DFT results

rev-vdW-DF2 gives the reaction Ir(CH2CHCH2)3* + O* → Ir(CH2CHCH2)2(CH2CHCH)* + OH* on the Ir(111) surface (remark: this method missed its lab check) an activation barrier from the separately adsorbed reactants of 0.85 eV.

optB88-vdW//rev-vdW-DF2 predicts that the reaction CNC(CH3)NC* + O* → CNC(CH2)NC* + OH* on the Rh(111) surface (remark: the same calculation in rev-vdW-DF2 missed its lab check) has an activation barrier from the separately adsorbed reactants of 1.59 eV.

rev-vdW-DF2 predicts that the reaction Mo(PhEt)* + O* → Mo* + cyclo[C(CH2CH3)(O)CHCHCHCHCH]* on Mo(110) (PhEt: ethylbenzene) (remark: this method missed its lab check; the saddle is only one stage's, and another may be higher; the barrier may be far too high, as the path may not begin at the reactant's lowest pose; DFT didn't follow the whole path) has an activation barrier from the separately adsorbed reactants of 2.87 eV.

r2SCAN+rVV10//rev-vdW-DF2 predicts that the reaction of adsorbed H2O with adsorbed I to form adsorbed HI and adsorbed OH on the Si-terminated (112) surface of WSi2 in the tetragonal structure (remark: the same calculation in rev-vdW-DF2 missed its lab check; a lower minimum lies just before the saddle; the top lies below the separated reactants or products) has an activation barrier from the separately adsorbed reactants of 0.38 eV.

RPBE//rev-vdW-DF2 predicts that the reaction Ni(iPr-amd)* + H* → Ni* + HiPr-amd* on Al/Ni-terminated NiAl(110) (HiPr-amd: N,N'-diisopropylacetamidine, iPr-amd: N,N'-diisopropylacetamidinate) (remark: the saddle is only one stage's, and another may be higher; a much lower path may exist; DFT didn't follow the whole path) has an activation barrier from the separately adsorbed reactants of 1.54 eV.

RPBE//rev-vdW-DF2 predicts that the reaction cyclo[C(CHCH2)CCHCHCH]* + O* → cyclo[C(CHCH2)CCCHCH]* + OH* on Ru(10-15) (remark: the barrier may be too low, as DFT didn't follow the whole path) has an activation barrier from the separately adsorbed reactants of 1.86 eV.

rev-vdW-DF2 gives N2H4(a) + Br(a) → NH2NH(a) + HBr(a) on an ε-TaN(10-11) slab terminated by N atoms (remark: this method missed its lab check) an activation barrier from the separately adsorbed reactants of 1.92 eV.

RPBE//rev-vdW-DF2 predicts that the reaction Al(N(CH3)2)3* + TiCpCl3* → Al(N(CH3)2)3Cl* + TiCpCl2* on Al-terminated Al3Ti(110) has an activation barrier from the separately adsorbed reactants of 1.86 eV.

RPBE//rev-vdW-DF2 predicts that the reaction WCp2* + O* → W(cyclo[CCHCHCHCH])(Cp)* + OH* on W(110) has an activation barrier from the separately adsorbed reactants of 1.75 eV.